Crystal & Symmetry & Case & Theory & Remark & Largest atomic spin magnetic moment [μ_B] & Largest magnitude of the atomic orbital moment μ$_L$ [μ_B] \\
\hline
Mg$_2$MnSe$_3$(100) surface & Imm2 & film 4.2 angstroms in thickness & PBEsol+SOC & not the ground state & 4.273 & 0.016 \\